At the r2SCAN level, HfSc3Zn2Al6 [R3m] shows a near-Fermi-level density of states (DOS, window half-width ≈ 0.4 eV) of 0.587 states/eV per atom and an E_mix (ref. Sc2ZnAl3 and Hf2ZnAl3, both R-3m) of 12.58 meV/atom.
According to SCAN+rVV10, Cl substituting for Te (site 1 of 6) in HgZn2Te3 [Cm] (1 in 18) (remark: doubtful: it includes the strain energy of another functional's geometry) has a substitution energy E_sub of -0.11 eV.
According to OFR2, a neutral N interstitial in NbCrN [P4/nmm] (24-atom cell, from the pure elements) (remark: doubtful: it includes the strain energy of another functional's geometry) has an E_f of -0.20 eV.
At the PET-MAD-S 1.6 (machine-learned potential) level, tin substituting for bismuth in B1 Bi2 Pd6 [Fm-3m] (site fraction 1/8) shows a substitution energy E_sub of -0.82 eV.
According to r2SCAN, mercury substituting for cadmium in Cd1 Mg3 O4 [Cmmm] (site fraction 1/4) has a substitution energy E_sub of 2.48 eV.
At the MACE-MPA-0 (machine-learned potential) level, GeSe2 (germanium diselenide) [Fdd2] shows a Voigt–Reuss–Hill shear modulus of 11.13 GPa, an E_Hill of 27.73 GPa, a c11 of 32.94 GPa, a c12 of 2.70 GPa, a c13 of 16.21 GPa and a c33 of 31.77 GPa. Measurements on GeSe2 (amorphous) find a shear modulus of 10 GPa and a Young's modulus of 27.5 GPa.
According to PBEsol, O8 P2 Zn3 [P-1] has a harmonic mean of the directional hole effective masses of 1.721 m_e and a median photon energy of the optical transitions of 10.76 eV.
At the HLE16 level, the Br2 Cl1 In2 K1 (110) surface [I4/mmm] (film 6.4 angstroms in thickness) shows an electron affinity (EA) of 1.97 eV.
At the r2SCAN+D3(BJ)-ATM level, a sheet of InGaSeTe [P3m1] (3 layers) (remark: doubtful) shows an electron affinity (EA) of 5.16 eV.
At the HSE06 level, a neutral nitrogen monovacancy (site 4 of 6) in Al1 In1 N6 Sc4 [Pmm2] (supercell size: 48 atoms) shows a theoretical max. energy gap near E_F of 0.987 eV and a theoretical E_gap (HOMO-LUMO) of 0.000 eV.
According to PBEsol, Ca2 Ge2 Pt1 [C2/m] has a near-Fermi-level density of states (DOS, window half-width ≈ 0.4 eV) of 0.426 states/eV per atom.
At the r2SCAN+D3(BJ) level, yttrium substituting for zirconium in Pd1 Si1 Zr1 [Pnma] (site fraction 1/8) shows a substitution energy E_sub of 0.38 eV.
According to HISS, C4 Nb2 Ti1 W1 [R3m] has a near-Fermi-level density of states (DOS, window half-width ≈ 0.4 eV) of 0.274 states/eV per atom.
According to rMS-RPBEl, Ni1 Pt2 Si4 [R-3m] (remark: doubtful: it includes the strain energy of another functional's geometry) has a formation enthalpy of -0.46 eV atom⁻¹.
According to PET-OMat-S (machine-learned potential), the Cr1 Pt5 (110) surface [P4/mmm] (film 3.8 angstroms in thickness) has a surface formation energy of 2.02 J/m².
At the r2SCAN+rVV10 level, the Mo1 V1 (110) surface [Pm-3m] (film 12.9 angstroms in thickness) (remark: doubtful: it includes the strain energy of another functional's geometry) shows a surface formation energy of 3.18 J/m².
At the HSE06 level, Al3 As3 In1 P1 [Pm] shows a theoretical E_g of 1.93 eV.
According to HSEsol+SOC, the Mo2 Ta3 W1 (100) surface [Cmmm] (film 11.5 angstroms in thickness) has a vacuum work function of 4.98 eV.
At the r2SCAN level, a neutral Sb-on-Se antisite (site 1 of 4) in a sheet of InSb5Se4Te5 (30-atom cell) (remark: doubtful) shows a vacuum work function of 5.01 eV.
According to vdW-DF2, a neutral tin monovacancy in Cu1 Ni1 Pd4 Sn2 [Pmmm] (supercell size: 32 atoms) (remark: doubtful: the average over energy may be far from the value at the Fermi level itself, and can even change the other way) has a near-Fermi-level density of states (DOS, window half-width ≈ 0.4 eV) of 0.413 states/eV per atom.
At the r2SCAN level, the Ag1 Al3 Co2 (110) surface [P4/mmm] (film 4.0 angstroms in thickness) (remark: doubtful) shows a vacuum work function of 4.60 eV.
According to PBEsol, the Nb2 Ru6 Ta1 Ti3 (10-10) surface [P-3m1] (film 3.8 angstroms in thickness) has a vacuum work function of 4.09 eV.
At the PET-OMat-S (machine-learned potential) level, HfZr3Ni6 [Cm] shows a bulk modulus B of 150 GPa.
According to PBEsol, the (110) surface of Fe2Al [I41/amd] (3.8 Å film) has a surface formation energy of 2.47 J/m².
According to HSE06, germanium substituting for aluminum (site 2 of 5) in Al5 As7 In3 P1 [Cm] (site fraction 1/15) has a theoretical E_gap (HOMO-LUMO) of 0.000 eV.
At the r2SCAN+D3(BJ) level, a 2D sheet of H1 Se2 V1 [R3m] (thickness of 5 layers) shows a cleaving energy of 0.50 J/m².
According to HISS, a 2D sheet of Hf1 Pt3 S8 [C2/m] (thickness of 2 layers) has a theoretical E_g of 2.27 eV.
According to rev-vdW-DF2, indium substituting for tin in S4 Sn1 Zr1 [Pmn2_1] (site fraction 1/4) has a substitution energy E_sub of 0.55 eV.
At the HSE06 level, strontium substituting for hafnium (13-fold site) in Hf5 Te4 [I4/m] (site fraction 1/15) shows a substitution energy E_sub of 0.94 eV.
At the optPBE-vdW level, Nb substituting for Sc in ScCo4Sb2 [P42/mnm] (1 in 4) shows a near-Fermi-level density of states (DOS, window half-width ≈ 0.4 eV) of 1.262 states/eV per atom, a degree of spin polarisation around E_F of -40.20 %, a net spin magnetisation per cell of 14.7 μ_B and a largest local spin magnetic moment μ_spin of 1.063 μ_B.
At the r2SCAN+rVV10 level, a neutral nitrogen monovacancy (next to 3 Sc and 1 Sn) in Mg1 N8 Sc6 Sn1 [P-42m] (supercell size: 32 atoms) shows a net spin magnetisation per cell of 1 μ_B and a largest local spin magnetic moment μ_spin of 0.102 μ_B.
According to r2SCAN+D3(BJ)-ATM, a 2D sheet of Ge1 In1 S3 [C2/m] (1 layer thick) has an ionization energy of 5.89 eV.